Simulation summary

Q: What does PBEsol+DMFT at 600 K, paramagnetic give for Rb2MnF5 (#123)?
A: The highest DMFT-calculated instantaneous local moment along the quantization axis is 3.96 μ_B and the maximum persistent local magnetic moment along one axis in the paramagnetic state (DMFT) is 3.91 μ_B.

Task: estimate the PBEsol+DMFT at 600 K, paramagnetic result for CaCo2O4 (I41/a).
Answer: highest DMFT-calculated instantaneous local moment along the quantization axis 2.22 μ_B, maximum persistent local magnetic moment along one axis in the paramagnetic state (DMFT) 2.03 μ_B and DMFT band gap in the paramagnetic phase 0.91 eV

Q: What does r²SCAN+DMFT at 600 K, paramagnetic give for thulium nickelate (#62) (remark: 4f moments left out)?
A: The highest DMFT-calculated instantaneous local moment along the quantization axis is 1.74 μ_B and the maximum persistent local magnetic moment along one axis in the paramagnetic state (DMFT) is 1.59 μ_B.

Task: estimate the r²SCAN+DMFT at 600 K, paramagnetic result for LiCr2Mo3O12 (#2).
Answer: highest DMFT-calculated instantaneous local moment along the quantization axis 2.99 μ_B, maximum persistent local magnetic moment along one axis in the paramagnetic state (DMFT) 2.84 μ_B and DMFT band gap in the paramagnetic phase 0.0 eV